Calculated properties

Task: estimate the HSE06 on r2SCAN geometries result for an O atom (bonded to 3 In and 1 Ga; 2.83 Å from the defect) at interstitial H (charge -1; as H on metal; nearest metals In at 1.8 Å, In at 1.9 Å, In at 2.8 Å, Ga at 3.1 Å and In at 3.5 Å) in non-crystalline In–Ga–Zn oxide with [In]:[Ga]:[Zn] = 5:1:6 (remark: such values missed their lab check; a learned potential made the glass; usually not the lowest form at this charge; includes a lasting rearrangement of the glass).
Answer: quadrupole coupling C_Q of ¹⁷O -1.66 MHz

Task: estimate the r2SCAN+rVV10 result for the band of the bend of CH bonded to two C and Ru (the 5th highest in wavenumber of 6 such; 2 modes per cell) at the reacting site after the step RuCp2 → Ru(C5H5)* + C5H5* on W(110) (clean) (1.1 nm² cell) (remark: such values missed their lab check in r2SCAN+rVV10; the product may have lower forms).
Answer: harmonic wavenumber (intensity-weighted mean) 884 cm-1 and harmonic wavenumber with D in place of H 708 cm-1

Q: What does HSE06 ΔSCF on r2SCAN geometries give for an In atom (with a share of the trapped electrons; neighbours O at 2.15, 2.23 and 2.44 Å; H at 1.99 Å; nearest metal In at 2.95 Å; 1.55 Å from the defect) at an O vacancy with one H 2.6 Å away (charge -1; as H on metal; the missing O was bonded to 3 In; the metals nearest to the vacant site are In at 1.6 Å, In at 2.2 Å, In at 2.5 Å, In at 2.8 Å and Ga at 3.0 Å) in amorphous In-Ga oxide (In:Ga = 3:1) (remark: not checked against measurements; a learned potential made the glass; it may ionize in a larger cell; metals trap two of the electrons, and in HSE06 such forms are almost never as stable as charge +1; without the cell's charged background, about 0.2 eV higher per unit of positive charge)?
A: The core-level In 3d binding-energy shift (relative to its element's mean in the defect-free film) is -0.17 eV.

Task: estimate the DFT-r2SCAN result for Ti on In's site next to Zn on In's site in bixbyite In2O3 in Ia-3 (in its lowest form at each charge) (remark: not checked against measurements).
Answer: relaxation volume (charge 0) -10.4 Å³, slope of the formation energy with tensile biaxial strain in the (001) plane (charge 0, minimum over orientations) 97 meV/%, slope of the formation energy with tensile biaxial strain in the (001) plane (charge 0, maximum over orientations) 119 meV/%, slope of the formation energy with tensile strain under uniaxial stress along [110] (charge 0, minimum over orientations) 15 meV/% and slope of the formation energy with tensile strain under uniaxial stress along [110] (charge 0, maximum over orientations) 66 meV/%

Q: What does r2SCAN+rVV10 give for a single aluminum adatom supported on monolayer HfS₂ in the 1T phase (remark: may depend on the cell and k-mesh)?
A: The distance to the nearest S atom (at the easiest hop's saddle) is 2.54 Å, the height above the clean surface's outermost atom (at the easiest hop's saddle) is 1.79 Å, the Bader charge (at the easiest hop's saddle) is 0.94 e and the magnitude of its Hirshfeld spin moment (at the easiest hop's saddle) is 0.00 μB.

Q: What does HSE06 on r2SCAN geometries give for an O atom (bonded to 2 Ga and 1 Zn; to 2 Ga and 2 Zn without the defect; 2.50 Å from the defect) at an O vacancy (charge +2; the missing O was bonded to 2 Ga and 1 Zn; nearest metals Ga at 2.0 Å, Ga at 2.3 Å, Zn at 2.5 Å, Ga at 3.1 Å and Ga at 3.4 Å) in amorphous oxide of Ga and Zn in the atomic ratio 2:1 (remark: such values missed their lab check; a learned potential made the glass; includes a lasting rearrangement of the glass; the sign means little, as η is near 1)?
A: The quadrupole coupling C_Q of ¹⁷O is 4.47 MHz.

Q: What does PBEsol ΔSCF on HSE06 geometries give for an O atom (bonded to 1 H at 0.98 Å, 1 Zn at 2.00 Å and 2 In at 2.11 to 2.50 Å; bonded to the added H; 6.6 Å into the amorphous In3GaZn2O8 from the other interface) at W on In's site with added H (charge +4; 7.1 Å into the amorphous In3GaZn2O8 from the interface) in a stack of amorphous Al2O3 on amorphous In3GaZn2O8 (remark: atoms' shifts narrowly missed their lab check; one small model of the interface; includes a wider rearrangement of the stack)?
A: The core-level O 1s binding-energy shift (relative to the same atom without the defect) is 2.66 eV, the initial-state part of the O 1s shift (relative to the same atom without the defect) is 2.09 eV and the final-state (screening) part of the O 1s shift (relative to the same atom without the defect) is 0.57 eV.

Task: estimate the DFT-r2SCAN result for Cd diffusion via vacancies in tantalum monocarbide in Fm3̄m (on Ta's site, paired with a vacancy of Ta).
Answer: Bader charge of Cd (at the transition state) 0.97 e, magnetic moment of Cd (at the transition state) 0 μB, relaxation volume (at the transition state) 11.0 Å³ and shortest Cd-C distance (at the transition state) 2.25 Å

Task: estimate the G0W0@ωB97X-D3(BJ)//ωB97X-D3(BJ) result for gaseous W(CO)5(CNMe) (name: pentacarbonyl(methyl isocyanide)tungsten) (remark: not checked against measurements).
Answer: binding energy of occupied level 7 (counted from the highest, with levels of like energy grouped) 14.9 eV, binding energy of occupied level 8 (counted from the highest, with levels of like energy grouped) 15.3 eV, binding energy of occupied level 9 (counted from the highest, with levels of like energy grouped) 15.6 eV, binding energy of occupied level 10 (counted from the highest, with levels of like energy grouped) 16.3 eV, binding energy of occupied level 11 (counted from the highest, with levels of like energy grouped) 16.9 eV and binding energy of occupied level 12 (counted from the highest, with levels of like energy grouped) 18.3 eV

Q: What does optB88-vdW//rev-vdW-DF2 give for the reaction Cu(Me-amd)* → Cu* + Me-amd* on Al-terminated θ-CuAl2(001) precovered with 6.8 CH3 per nm² (1.46 nm² cell, Me-amd: N,N'-dimethylacetamidinate) (remark: the same calculation in rev-vdW-DF2 missed its lab check on clean surfaces' barriers; the surface itself rearranges; the layer rearranges into a higher form than its reference, and a lower one may exist; the saddle has no imaginary mode on a rigid slab)?
A: The activation barrier from the adsorbed reactant is 0.14 eV.

Task: estimate the PBEsol + harmonic transition-state theory on rescaled r2SCAN geometries and vibrations result for Clᵢ diffusion in niobium trialuminide in I4/mmm (in the fastest direction, within the (001) plane, under 1 bar each of HCl and H2, as if the solution stayed dilute and no compound formed) (remark: not checked against measurements).
Answer: log10 of the permeability in atoms/(m s) (100 °C) -68.6, log10 of the permeability in atoms/(m s) (400 °C) -30.3 and log10 of the permeability in atoms/(m s) (800 °C) -12.4

Q: What does PBEsol on HSE06 geometries give for interstitial O (charge 0; 8.1 Å into the Si from the interface; nearest its centre are O at 0.0 Å, Si at 1.6 Å and Si at 1.6 Å) in a stack of SiO₂/Si(001) under 1.5% biaxial compressive strain (remark: atoms' shifts narrowly missed their lab check; one small model of the interface)?
A: The initial-state Si 2p binding-energy shift caused by the defect (mean over 2 atoms 1.6 Å from the defect's centre) is 0.21 eV, the initial-state Si 2p binding-energy shift caused by the defect (one atom 2.9 Å from the defect's centre) is -0.18 eV, the initial-state Si 2p binding-energy shift caused by the defect (one atom 3.0 Å from the defect's centre) is -0.18 eV, the initial-state Si 2p binding-energy shift caused by the defect (one atom 3.1 Å from the defect's centre) is -0.16 eV, the initial-state Si 2p binding-energy shift caused by the defect (mean over 2 atoms 3.2 Å from the defect's centre) is -0.12 eV and the initial-state Si 2p binding-energy shift caused by the defect (one atom 3.3 Å from the defect's centre) is -0.14 eV.